zinc metagermanate ilmenite, Nb substituting for Ge (Nb_{Ge}), 7.14% Nb substitution; r²SCAN+D3(BJ); net spin moment of the cell 0.926 μB; largest spin moment on one atom 0.487 μB
Sc5AuAl4 (P4/mmm), neutral Sc vacancy (site 2 of 3), 40-atom cell, from the pure elements; hybrid DFT (HSE06) (remark: doubtful: it includes the strain energy of another functional's geometry); defect formation energy 1.13 eV
MgCd2Hg2Te5 (Cm), Au substituting for Hg (site 1 of 2), 1 in 6; DFT (r2SCAN); substitution energy 0.93 eV
Ca₆Zn₅Sn (Immm); r²SCAN+D3(BJ); density of states within about 0.4 eV of the Fermi level 0.518 states/eV per atom
Nb₆Cr₇ (R-3m); DFT-PBEsol; energy of formation 0.01 eV/atom
Ga₂S₂Te (I4₁md); WC; energy of formation -0.56 eV/atom
NaLa₂RuO₆ (P2₁/c), Ca substituting for Na (Ca_{Na}), 1 out of 4; SCAN+rVV10 (remark: not the ground state; doubtful: it includes the strain energy of another functional's geometry); substitution energy -2.51 eV
NaBa₃BiO₆ (R-3c), N substituting for O (N_{O}), 1 out of 24; r²SCAN+D3(BJ)-ATM; substitution energy 5.06 eV